1. low-cristobalite SiO₂(101) (single-silanol coverage: 4.9 nm⁻²), band of the bend of OH bonded to Si (mixed with the Si-O stretch of OH bonded to Si; motion of the slab's own bonds; 2 modes per cell) at the reacting site before the step O-H* + HfCl4 → O-HfCl3* + HCl, simulation cell of 1.6 nm²: r2SCAN+rVV10 proportion of the band due to the named motion 59 %
2. amorphous In-Ga-Zn-O (In:Ga:Zn = 1:2:1), In atom (neighbours O at 2.09, 2.10, 2.11, 2.20 and 2.26 Å; nearest metal In at 3.24 Å; 5.76 Å from the defect) at an O vacancy holding one H (charge 0; as H on metal; the missing O was bonded to 2 Ga and 1 Zn; nearest metals Ga at 1.7 Å, Ga at 1.9 Å, Zn at 2.6 Å, Ga at 3.0 Å and Ga at 3.2 Å): LAK on r2SCAN geometries (remark: a learned potential made the glass; it may ionize in a larger cell; this form is never the stable one in HSE06) s-orbital spin population in the atom's PAW sphere 0.006 electrons, p-orbital spin population in the atom's PAW sphere 0.002 electrons, atomic d spin population ρ_d within the PAW radius 0.001 electrons
3. 4H-SiC (space group P63mc), Ti on Si's site next to interstitial C, in its lowest form at each charge: DFT-HSE06 (remark: not checked against measurements) charge-state +2 relaxation volume, Fermi level pinned to the valence band edge 14.3 Å^3, ΔV_rel (q = +2, E_F = E_C) 15.1 Å^3, gradient of formation energy against tensile biaxial strain, (001) plane, charge +2, p-type limit (E_F at VBM) -613 meV/%, rate of change of the formation energy with uniaxial-stress tensile strain along [100], q = +2, Fermi energy at the valence band edge, lowest value over orientations -261 meV/%, max ∂E_form/∂ε for [100] uniaxial stress, tension positive, maximum taken over orientations, charge state q = +2, ε_F = VBM -205 meV/%
4. monoclinic Ga₂O₃, N_O-Va_O pair, 3-fold Ga-coordinated O site (mean distance 1.91 Å) and 4-fold Ga-coordinated O site (mean distance 2.01 Å), total magnetic moment 0 μB for q = +1 and 1 μB for q = 0, metastable configuration for q = +1: DD-r2SCAN (remark: one charge is never the lowest (negative U); such values missed their lab check) E(q = +1, R_eq of q = 0) − E(q = +1, R_eq of q = +1) 1.94 eV
5. monolayer of MoS2, then modified (S replaced by 2 O: 5.7 per nm²), recoil ejection of SO3 from the surface, kick along the outward normal to the group SO3 as a whole with ligands that it shared with its neighbours, which has 1 S-O and 1 O-Mo bonds to the surface and whose S lies 0.71 Å below the highest atom, 1.40 nm² cell at 0 K: PBEsol on r2SCAN geometries (remark: not checked against measurements) frozen-geometry removal energy E_rem of neutral SO₃ 3.18 eV
6. Si2N2O (space group Cmc21), Mn on Si's site, charge -2, spin 5/2, about C1 symmetry, nucleus: Si with 1 O at 1.64 Å and 3 N at 1.64 to 1.75 Å, 3.0 Å from the atom with the most spin: DFT-HSE06 (remark: the isotropic part lacks core polarization) isotropic HFCC of ²⁹Si -3.66 MHz, axial spin-dipolar term b of the ²⁹Si A-tensor (A∥ = a_iso + 2b) -0.53 MHz
7. O(2×2)/Ru(0001) surface with hcp-site O at 1/4 ML coverage, Cl atom (bonded to Nb; one of 2 alike) of intact adsorbed NbCl5, coverage 0.99 × 10¹⁴ cm⁻²: RPBE ΔSCF on r2SCAN+rVV10 geometries (remark: its lab check passed, but had no case like this) Cl 2p3/2 BE (vs. E_F, one-point calibration to experiment) 197.62 eV
8. Ga3AlP4 (space group P-43m), Te on P's site, an ordered alloy: DD-RSH-CAM (remark: this method missed its lab check) highest thermodynamically stable charge state 1 e, lowest thermodynamically stable charge state 0.00 e
9. polar Pca2₁ ZrO₂ containing La on 6.25% of cation sites together with compensating O-site vacancies on 1.56% of O sites, film orientation (001), biaxial strain 0%, one Zr₃₀La₂O₆₃ SQS, switching path: uniform, via tetragonal: DFT-PBEsol (remark: not checked against measurements) ferroelectric switching barrier 40.5 meV per formula unit, relative energy of the reversed state (initial state = 0, dopants not redistributed) 34.7 meV per formula unit, P_s along c (ΔP/2) 45.7 μC/cm2
10. perovskite-phase SrTiO₃ with Na occupying 2 of the Sr sites and Nb occupying 2 of the Ti sites in 8 formula units, one SQS realization, zero-stress geometry, s.g. P1, a ≤ b ≤ c in pseudocubic notation: PBEsol on r2SCAN+rVV10 geometries (remark: not checked against measurements; functionals give different space groups) average sodium Born charge along a 1.16 e, average Born effective charge of Na along the b axis 1.13 e, site-averaged BEC of Na along c 1.16 e, average strontium Born charge along a 2.51 e, average Born effective charge of Sr along the b axis 2.53 e, site-averaged BEC of Sr along c 2.53 e
11. wurtzite GaN (space group P63mc), Zn on Ga's site next to Zn on Ga's site, in its lowest form at each charge: DD-r2SCAN (remark: not checked against measurements) charge-state transition level (1-/0) referenced to the VBM 0.52 eV, pressure coefficient of the energy separation from the VBM up to the (0/-1) level 3 meV/GPa, pressure dependence of the (0/-1) level depth below E_C, d(E_C − E_T)/dP 34 meV/GPa
12. reaction Zr(N(CH3)2)2(Cp)* → Zr(N(CH3)2)2* + (Cp)* on Al-terminated D023-ZrAl3(110): harmonic transition-state theory on r2SCAN+rVV10//rev-vdW-DF2 (remark: the same calculation in rev-vdW-DF2 missed its lab check on barriers; the saddle has no imaginary mode on a rigid slab) log10(k_1/s⁻¹), forward step, T = 200 °C -12.5, log10(k_1/s⁻¹), forward step, T = 300 °C -7.9, log10(k_1/s⁻¹), forward step, T = 400 °C -4.6, log10(k_rev/s⁻¹) at 300 °C, per site at unit coverages -2.3